orthorhombic CuNiRuTa in Pmmm, under biaxial strain of -2.4% in the (001) plane by PET-OMat-S (machine-learned potential) => lowest optical phonon at the zone centre (negative if imaginary) 130.8 cm⁻¹
Al6GaN3As4 in R3m by PBEsol => formation energy -0.42 eV per atom
Na3InP2 in Ibam, -2% biaxial strain in the (001) plane by r2SCAN => energy relative to the unstrained cell 2.520 meV/atom, mean in-plane stress, positive in tension -0.804 GPa
Ga7AlN5As3 in P3m1, -4.5% biaxial strain in the (0001) plane, other dimensions held by HSE06 => calculated band gap 0.00 eV
cubic HfPd2Sn in Fm-3m, at the lattice parameters of LiPd2Sn by HISS+SOC => density of states within about 0.2 eV of the Fermi level 0.254 states/eV per atom, mean Fermi velocity 6.998 10⁵ m/s
tetragonal AlCuGa2La in I-4m2 by LDA => volume 18.2 Å³ per atom
orthorhombic BaMg2S2Se in Immm, [001] axis strained uniaxially by +3% by HSE06 => calculated band gap 2.72 eV
monoclinic GePbSe2Sn2Te2 in Pm, under biaxial strain of +1.6% in the (001) plane, other dimensions fixed by HISS => calculated smallest direct gap 0.861 eV
triclinic Br5Ca2ClInTl in P1 by r2SCAN+SOC => formation energy -1.85 eV per atom
monoclinic cadmium nitride in C2/m by optB88-vdW (remark: doubtful: it includes the strain energy of another functional's geometry) => formation energy 0.44 eV per atom [experiment: Cd3N2 (Sc2O3 type, Ia-3): formation enthalpy 38.6 kcal/mol (298 K)]
Y2Cu2Te in P-6m2 by LDA => density of states within about 0.2 eV of the Fermi level 0.620 states/eV per atom
rhombohedral CdHgSTe in R3m, under biaxial strain of -3.6% in the (10-10) plane by HSE06 => calculated band gap 0.00 eV
rhombohedral As2Ga4InP3 in R3m, [11-20] axis strained uniaxially by +1.5% by HSE06 => calculated band gap 1.49 eV
In4AsBi3 in P-43m by SG4 => calculated band gap 0.00 eV
rhombohedral In2Pd in R-3m, at the lattice parameters of AgIn2 by PET-MAD-S 1.6 (machine-learned potential) (remark: doubtful: it relaxed to a cell whose proportions differ from the given one's by over 8%) => lowest optical phonon at the zone centre (negative if imaginary) 55.99 cm⁻¹
rhombohedral Al3Bi3CsH3K2 in R3 by HSE06 => formation energy -0.33 eV per atom